Simulation summary

crystal  space group  system  observed  functional  remark  result
trigonal TiSn$_3$S$_3$Se$_5$  P3m1  point defect Sb$_{Sn}$ (site 1 of 3), 1 in every 9 substituted  -  PBE+D3(BJ)  -  theoretical gap between filled and empty levels 0.000 eV
zinc-blende gallium(III) phosphide(110) slab  -  11.5 Å thick film  bulk GaP (zincblende, F-43m): smallest direct gap 2.78 eV (300 K)  HSE06@PBE  -  theoretical smallest direct gap 2.441 eV
reidite (ZrSiO4)  I41/a  (001) surface, 10.5 Å film  -  PBE  -  ionization energy 7.5 eV
orthorhombic tantalum(V) oxide  Pbam  point defect V$_{O}^{×}$ (site 1 of 3), 28-atom cell, O-rich growth conditions  -  AM05  doubtful: it includes the strain energy of another functional's geometry  formation energy 6.3 eV